Simulation summary

crystal & symmetry & case & functional & remark & result \\
\hline
oxygen vacancy in amorphous In–Ga–O (In:Ga = 3:1) & - & 180-atom sample no. 2 & HISS + transition-state theory with r²SCAN prefactors & a learned potential made the glass; not checked against measurements; the highest saddle's energy is only estimated & activation energy of the defect's diffusivity (charge +2, 100 to 400 °C) 2.07 eV; log10 of the diffusivity's Arrhenius prefactor in cm²/s (charge +2, 100 to 400 °C) 0.1 \\
clean TiN(100) surface with an adsorbed Pd_3 cluster & - & lowest form found, unreacted with the surface & GGA-PBEsol & the same calculation in r2SCAN+rVV10 missed its lab check & binding energy per atom against isolated adatoms (positive if bound) 0.51 eV; energy to detach one atom as an isolated adatom 0.81 eV; energy per atom relative to the bulk metal 1.12 eV; binding energy per atom against free atoms (positive if bound) 3.33 eV \\
wurtzite GaN doped with 16.7% B on the cation sites & - & (0001) film at -2% biaxial strain, one quasi-random Ga40B8N48 cell & r²SCAN+rVV10 & - & mean Bader charge of Ga 1.66 e; mean Bader charge of B 2.24 e; mean Bader charge of N -1.76 e \\
BH2 adsorbed on Mo(110) precovered with 8.9 Cl per nm² & - & 1.12 nm² cell & r²SCAN+rVV10//rev-vdW-DF2 & the same calculation in rev-vdW-DF2 missed its lab check on clean surfaces; the layer rearranges into a higher form than its reference, and a lower one may exist & formation energy (against BH3(g) and H2(g)) -1.44 eV; change in adsorption energy from the clean surface (positive if weaker) 1.22 eV \\
polar Pca2₁ HfO2 containing Mg on 3.12% of cation sites together with compensating O-site vacancies on 1.56% of O sites & - & (001) film at +1% biaxial strain, one quasi-random Hf31MgO63 cell & r²SCAN+rVV10 & - & volume per cation site 33.57 Å³; mean polar displacement of the anions from their fluorite sites 0.265 Å; mean in-plane stress (positive if tensile) 4.5 GPa \\
bare W(110) & - & reaction C2H5S* → C2H5* + S* at a full inhibitor layer of diethyl sulfide (bound by Et2S → C2H5S* + C2H5*; 2.7 per nm²), 1.48 nm² cell & r²SCAN+rVV10 & this method missed its lab check on layers' densities and losses & activation barrier 0.24 eV \\
AlN (wurtzite), B content 8.33% and Lu content 8.33% of cation sites & - & stress-free, one quasi-random Al40B4Lu4N48 cell & HSE06 & - & longitudinal sound speed along c at open circuit 9.41 km/s \\
H/Si(111) at a coverage of one H on every top-layer Si atom & - & etch step (*Si)GeBr3 + HCl(g) → *SiH + GeBr3Cl(g) (HCl breaking the last Ge-Si back bond), 1.15 nm² cell & r²SCAN+rVV10 & - & zero-point correction to the activation barrier (from the adsorbed state) -0.09 eV; zero-point correction to the transition-state energy (relative to the separated reactants) -0.06 eV; zero-point correction to the adsorption energy before reaction 0.03 eV; zero-point correction to the reaction energy (from the separated reactants to the separated products) 0.05 eV \\
amorphous indium zinc oxide with an atomic In:Zn ratio of 1:3 & - & Zn atom (bonded to 4 O; to 5 O without the defect; 2.19 Å from the defect) at interstitial H (charge -1; as a hydroxyl; nearest metals Zn at 2.2 Å, Zn at 2.4 Å, Zn at 2.4 Å, In at 2.6 Å and Zn at 2.7 Å) & LAK on r²SCAN geometries & such values missed their lab check; a learned potential made the glass; it may ionize in a larger cell; metals trap two of the electrons, and in HSE06 such forms are almost never as stable as charge +1; includes a lasting rearrangement of the glass & quadrupole coupling C_Q of ⁶⁷Zn 14.6 MHz \\
3-layer stack of H-MoTe2 in AbA BcB CaC stacking & - & sites lettered from the bottom, anions in capitals, doped by two symmetric gates, carriers at 300 K, atoms held fixed & LDA & not checked against measurements & share of the carriers on layer 1 from the bottom with 3×10¹³ holes per cm² 0.17; share of the carriers on layer 2 from the bottom with 3×10¹³ holes per cm² 0.43; share of the carriers on layer 3 from the bottom with 3×10¹³ holes per cm² 0.40; share of the carriers on layer 1 from the bottom with 1×10¹³ holes per cm² 0.11; share of the carriers on layer 2 from the bottom with 1×10¹³ holes per cm² 0.46; share of the carriers on layer 3 from the bottom with 1×10¹³ holes per cm² 0.43 \\
gas-phase reaction Hf2Cl8 → 2 HfCl4 & - & - & PBE0-D3(BJ) & not checked against measurements & dissociation enthalpy at 298 K 33.8 kJ/mol; reaction entropy at 298 K and 1 bar 153 J/(mol K) \\
polar orthorhombic HfO2 with Ce substituting for 6.25% of the cations & - & (001) film at 0% biaxial strain, one quasi-random Hf30Ce2O64 cell & r²SCAN+rVV10 & not checked against measurements & lattice constant a 5.252 Å; lattice constant b 5.046 Å; lattice constant c 5.073 Å \\
aqueous silicon–carbon bond hydrolysis facilitated by 1,2-diaminoethane in the Si(OSiH3)3–CH3 cluster representing a low-κ organosilicate & - & 3 further explicit waters, etchant at 1 mol/L, associative path & r²SCAN-D4/SMD//B3LYP-D4 & this method missed its lab check; the change with temperature is unreliable & log10 of the Eyring rate per bond in s⁻¹ (80 °C, 1 mol/L of etchant) -10.6 \\
reaction TaH2Cp2* → TaH2(Cp)* + (Cp)* on Si-terminated TaSi2(10-12) & - & - & harmonic transition-state theory on rev-vdW-DF2 & this method missed its lab check on barriers; the surface itself rearranges; the barrier may be far too high, as the path may not begin at the reactant's lowest pose & log10 of the backward rate constant in s⁻¹ (300 °C, per site at unit coverages) -5.2 \\
the gas-phase dissociative ionization e⁻ + TaCl5(CO) → TaCl4(CO)⁺ + Cl + 2 e⁻ & - & - & B2GP-PLYP-D3(BJ)//ωB97X-D3(BJ) & not checked against measurements & thermochemical threshold energy at 0 K 10.73 eV \\
gas-phase reaction Mg(nPr)2 → MgH(nPr) + propene & - & - & ωB97M(2)//PBE0-D3(BJ) & not checked against measurements & reaction enthalpy at 298 K 89.7 kJ/mol \\
gas-phase dissociation Me2NNH2 → CH3NNH2 + CH3 & - & parent molecule: 1,1-dimethylhydrazine & PBE0-D3(BJ)//ωB97X-D3(BJ) & not checked against measurements & bond dissociation energy at 0 K 2.54 eV \\
reaction MoCl4(g) + 12 SiHCl3(g) → MoSi2(s) + 10 SiCl4(g) + 6 H2(g) & - & - & CCSD(T) with measured sublimation enthalpies and rev-vdW-DF2's formation energy of the solid & - & reaction enthalpy at 298 K -5.29 eV \\
Ir & Fm-3m & under a constant hydrostatic tension of 2 GPa, in tension along [100], other stresses relaxed, stress and strain counted from the hydrostatic state & r²SCAN & - & distance between the Ir-Ir neighbours that the load stretches most (at 0% tensile strain) 2.723 Å; distance between the Ir-Ir neighbours that the load stretches most (at 1% tensile strain) 2.733 Å; distance between the Ir-Ir neighbours that the load stretches most (at 2.5% tensile strain) 2.748 Å; distance between the Ir-Ir neighbours that the load stretches most (at 5% tensile strain) 2.775 Å; distance between the Ir-Ir neighbours that the load stretches most (at 7.5% tensile strain) 2.804 Å; distance between the Ir-Ir neighbours that the load stretches most (at 10% tensile strain) 2.833 Å \\
S substituting for Al at the Σ3 (112)[1-10] symmetric tilt grain boundary in CsCl-type RhAl & - & substituting on the most open Al site, one solute atom per 0.87 nm² & r²SCAN & not checked against measurements & segregation energy from a substitutional site in bulk RhAl (negative if bound) -0.93 eV \\
F-terminated α-cristobalite SiO2(101) (4.9 F nm⁻²) & - & etch step (*O)SiF3 + HCl(g) → *OH + SiClF3(g) (HCl breaking the last Si-O back bond; once the site has reacted with 2 HF), 1.63 nm² cell & r²SCAN+rVV10 & charges from the smooth valence density & Bader charge of the reacting Si atom at the transition state 3.23 e; Bader charge of the reacting O atom at the transition state -1.57 e; Bader charge of the reacting Cl atom at the transition state -0.75 e; Bader charge of the reacting H atom at the transition state 0.69 e \\
amorphous indium gallium oxide with an atomic In:Ga ratio of 1:5 & - & Ga atom (neighbours O at 1.86, 1.89 and 1.89 Å; nearest metal Ga at 2.80 Å; 1.6 Å from the defect) with the most spin in its sphere at an O vacancy (charge +1; the missing O was bonded to 3 Ga; nearest metals Ga at 1.6 Å, Ga at 1.8 Å, Ga at 2.1 Å, Ga at 3.2 Å and Ga at 3.9 Å) & HSE06 on r²SCAN geometries & a learned potential made the glass; this form is never the stable one in HSE06 & net s spin on the atom (in its PAW sphere) 0.085 electrons; net p spin on the atom (in its PAW sphere) 0.100 electrons; net d spin on the atom (in its PAW sphere) 0.015 electrons \\
4H-SiC & P63mc & B on Si's site next to a vacancy of C, on the hexagonal site of C and the quasi-cubic site of Si, net spin 0 μB at charge +1 and 1 μB at charge 0, in a metastable form at charge +1 & DD-r²SCAN & from an extrapolated curve; such barriers missed their lab check, and real ones can be far lower & classical capture barrier from the configuration-coordinate curves (electron capture at charge +1) 0.69 eV \\
the gas-phase dissociation Pt(C2H4)(CO)3⁻ (in loosely held pieces) → Pt(CO)3⁻ + C2H4 & - & - & ωB97M-V//ωB97X-D3(BJ) & not checked against measurements & dissociation energy at 0 K 0.13 eV \\